DFT results

compound  case  theory  mean bond length from Ti to oxo [Å]  mean bond length from Ti to water [Å]  mean number of hydrogen bonds donated to the outer waters  mean number of hydrogen bonds accepted from the outer waters
dication [TiO(H2O)5]²⁺ in water  octahedral, singlet  B3LYP-D4/C-PCM with 12 explicit outer waters  1.627  2.148  9.5  2